Simulation summary

Compound & Space group & System & Theory & Remark & Result \\
\hline
rutile TiO2–SiO2 with (100) superlattice ordering & - & alternating 3 and 3 cation layers, stress-free, space group P2/m & PBEsol & not checked against measurements & lowest Γ-point optical phonon frequency (36-atom cell, no LO-TO splitting) 105 1/cm; frequency of the hardest optical Γ mode in the 36-atom cell with no LO-TO correction 900 1/cm \\
pristine W(110) & - & reaction pyridine → C5H4N* + H* (by C-H scission), surface cell area 1.13 nm² & RPBE//r2SCAN+rVV10 & r2SCAN+rVV10 missed its lab check on barriers & activation energy from the adsorbed state 0.76 eV; transition-state energy relative to the separated reactants -0.56 eV \\
Er-doped m-Hf0.5Zr0.5O2 (P21/c), 6.25 cat% Er, with 1.56% compensating O vacancies & - & fully relaxed, single Hf15Zr15Er2O63 SQS & r2SCAN+rVV10 & - & ECN of O 3.4; mean bond length around O 2.137 angstrom \\
MgO & - & point defect Zr_Mg, in the q = +2 charge state & PBEsol (partly with r2SCAN force constants) + T-matrix & not checked against measurements; the defect's scattering is probably a little low; a weak resonance can come from the cell's size & frequency of resonant phonon scattering 4.9 THz \\
gas-phase dissociative ionization e⁻ + Si(NMe2)(OEt) → Si(NMe2)⁺ + OEt + 2 e⁻ & - & - & PBE0-D3(BJ)//ωB97X-D3(BJ) & not checked against measurements; a structure keeps a stray imaginary mode & thermodynamic threshold energy at 0 K 10.84 eV \\
Si dangling bond (backed by three O) with added OH near the interface of SiO2 on the polar faces of 4H-SiC & - & 4.6 Å into the amorphous SiO2 from interface 1, the Si face (0001) of 4H-SiC against SiO2 & HSE06 & one site in one model & net spin magnetic moment in charge state 0 0.00 Bohr magnetons \\
gas-phase dissociative ionization e⁻ + RuCpMe → RuCp⁺ + CH3 + 2 e⁻ & - & - & r2SCAN-D4//ωB97X-D3(BJ) & not checked against measurements & thermodynamic threshold energy at 0 K 8.64 eV \\
clean m-ZrO2(-111) & - & surface Zr atom (bonded to 6 O, and to O of the adsorbate; 1.4 Å below the adsorbate-free surface's top heavy atom; one of 3 alike) beside intact adsorbed Mo(CO)6, surface coverage 0.75 nm⁻² & r2SCAN ΔSCF on r2SCAN+rVV10 geometries & its lab check passed, but had no case like this; less sure, as electrons probably drifted into a level that the hole pulls down; less sure for a transition metal in a compound & Zr 3d5/2 chemical shift referenced to the substrate's own Zr 3d5/2 line 0.01 eV; final-state (screening) contribution to the Zr 3d5/2 binding energy shift from the substrate line -0.02 eV \\
amorphous SiO2 with 4.1 OH per nm² & - & etch step (*O)2Si(OH)2 + H2O(g) + H2O(g) → (*O)Si(OH)3 + *OH + H2O(g) (H2O breaking the Si-O back bond, with a second H2O as the proton's relay), at a site where one Si atom starts bonded to O at 1.60, O at 1.63, O at 1.64, O at 1.64 Å, 1.45 nm² cell & HSE06-D3(BJ)//r2SCAN+rVV10 & r2SCAN+rVV10 missed its lab check on barriers; a higher saddle may lie on the way; one patch of a glass that a learned potential made; one site of one small amorphous model; the surface is metastable, as it has a lower form & activation barrier relative to the adsorbed state 1.26 eV; transition-state energy relative to the separated reactants -0.02 eV \\
amorphous In-Ga-Zn oxide (In:Ga:Zn = 1:1:2) & - & In atom (with a share of the trapped electrons; neighbours O at 2.20, 2.24, 2.27 and 2.33 Å; nearest metal Zn at 2.77 Å; 1.72 Å from the defect) at an O vacancy (charge 0; the missing O was bonded to 2 In and 2 Zn; nearest metals Zn at 1.7 Å, In at 1.7 Å, In at 2.3 Å, Zn at 3.0 Å and Ga at 3.5 Å) & r2SCAN & such values missed their lab check, which had only other elements; a learned potential made the glass; the structure isn't a minimum in HSE06; the sign means little, as η is near 1 & QCC C_Q for In-115 198 MHz; EFG asymmetry parameter η 0.84 \\
gaseous SnMe(NMe2)3⁻ & - & doublet, anion of: tris(dimethylamido)(methyl)tin & ωB97X-D3(BJ) & - & maximum N-Sn-N angle 166 deg \\
aqueous conversion of [MoO2(HPO4)(OH)(H2O)2]⁻ (distorted octahedral, singlet, ligand bound by 1 phosphoryl O, protonated at phosphoryl O) to [MoO2(HPO4)(OH)]⁻ (trigonal bipyramidal, singlet, ligand bound by 2 phosphoryl O, protonated at phosphoryl O) & - & balanced by liquid water; ligand, in any protonation state: phosphate & ωB97M-V/SMD//B3LYP-D4 with no outer waters & not checked against measurements & ΔG⦵ at 25 °C -15.4 kJ mol⁻¹ \\
the gas-phase dissociative ionization e⁻ + SnH2I2 → SnH2I⁺ + I + 2 e⁻ & - & - & CCSD(T)//ωB97X-D3(BJ) & not checked against measurements & thermodynamic threshold energy at 0 K 10.15 eV \\
(CH3)2AlCl adsorbed on unterminated TiC(100) & - & intact molecule, surface coverage 0.82 nm^-2 & r2SCAN+rVV10 & - & distortion energy of the surface on adsorption 0.17 eV; adsorbate distortion energy 0.80 eV; interaction energy of the strained adsorbate and surface in the distortion/interaction analysis -3.06 eV; nonlocal dispersion contribution to the adsorption energy -0.47 eV \\
beta-Si3N4 & P63/m & point defect Pt_i, charge 0, atom: Si with 4 N at 1.74 to 1.77 Å, 2.7 Å from the defect & r2SCAN & - & ground-state Bader charge of Si 3.05 e; shift in the QTAIM atomic charge of Si from its value in the defect-free crystal -0.03 e \\
amorphous GaZnO_x (Ga/Zn = 1/2) & - & O atom (bonded to 2 Ga and 1 Zn; 2.84 Å from the defect) at interstitial H (charge -1; as a hydroxyl; nearest metals Ga at 2.3 Å, Ga at 2.5 Å, Ga at 2.6 Å, Zn at 3.1 Å and Zn at 3.1 Å) & r2SCAN & such values missed their lab check; a learned potential made the glass; metals trap two of the electrons, and in HSE06 such forms are almost never as stable as charge +1; the sign means little, as η is near 1 & electric quadrupole coupling constant C_Q of the O-17 nucleus 4.18 MHz; EFG asymmetry parameter η 0.94 \\